Crystal; Case; Functional; Remark; Peak cross-section of the O K-edge absorption (1st of 3 peaks) [Mb]; Peak cross-section of the O K-edge absorption (2nd of 3 peaks) [Mb]; Peak cross-section of the O K-edge absorption (3rd of 3 peaks) [Mb]
amorphous InGaZnO4; O atom (neighbours Ga at 1.86 Å (which has 4 O), In at 2.09 Å (5 O), In at 2.14 Å (6 O)), defect-free, quenched sample 8, 1 eV broadening, energy scale calibrated to ZnO's measured peak; r2SCAN with half a core hole; "not checked against measurements; a learned potential made the glass"; 0.74; 1.31; 0.79